According to HSE06 on r2SCAN geometries, an O atom (bonded to 1 In, 1 Ga and 2 Zn at 1.94 to 2.25 Å) in a-InGaZnO₄ model prepared by cooling at 270 K/ps (non-defective cell, melt-quench realization 2) (remark: such values missed their lab check; a learned potential made the glass) has a NQCC C_Q for ¹⁷O of 3.28 MHz.